pristine W(110), reaction HfCp(NMe2)3 → C11H22HfN3* + H* (by C-H scission; HfCp(NMe2)3 = (cyclopentadienyl)tris(dimethylamido)hafnium) at a full inhibitor layer of acetylacetone (enol) (bound by Hacac → C5H7O2* + ½ H2; 2.7 per nm²), A = 1.48 nm², P = 10 Pa
functional: transition-state theory on optB88-vdW//r²SCAN+rVV10
remark: not checked against measurements; a product has no bond to the surface, and might desorb; assumes that the H is carried off; with estimated vibrations
log10 of the net rate per site in s⁻¹, ignoring competing reactions (150 °C): -22.8
log10 of the net rate per site in s⁻¹, ignoring competing reactions (250 °C): -19.8
log10 of the net rate per site in s⁻¹, ignoring competing reactions (350 °C): -17.7

disordered RuO2/Ru(0001) with 3.8 OH nm⁻², a stand-in for ruthenium's native oxide, reaction HfCl4 → HfCl3* + Cl*, A = 1.57 nm², P = 10 Pa
functional: transition-state theory on optB88-vdW//r²SCAN+rVV10
remark: r2SCAN+rVV10 missed its lab check on sticking probabilities; a structure isn't fully relaxed; from a constrained structure, not a true saddle; includes a change of the surface's moments; its electronic state is in doubt; one patch of a glass that a learned potential made; the product can fall back, so it assumes a further step that takes 1 s; with estimated vibrations
log10 of the net rate per site in s⁻¹, ignoring competing reactions (150 °C): 3.2
log10 of the net rate per site in s⁻¹, ignoring competing reactions (250 °C): 2.4
log10 of the net rate per site in s⁻¹, ignoring competing reactions (350 °C): 1.8
log10 of the net rate per site in s⁻¹, ignoring competing reactions (450 °C): 0.5